One H2 molecule in SiO2 in non-crystalline form (lowest-energy site in one cell, centered 3.12 Å from the nearest atom of the pristine glass, shortest contact H–O 2.80 Å) was studied in r²SCAN+rVV10 (remark: not checked against measurements; a learned potential made the glass), where its binding energy of the dissolved species in the host (free gas as zero, negative if bound) equals -0.12 eV and its change in zero-point energy on dissolution equals 0.05 eV.